[r2SCAN meta-GGA] ordered GeAs0.5P0.5, nanosheet (remark: doubtful: it includes the strain energy of another functional's geometry): alloy formation energy referenced to the corresponding GeP and GeAs sheets = 3.314 meV atom⁻¹
[r2SCAN meta-GGA] Ge3AsP2, nanosheet (remark: doubtful: it includes the strain energy of another functional's geometry): alloy formation energy referenced to the corresponding GeP and GeAs sheets = 4.084 meV atom⁻¹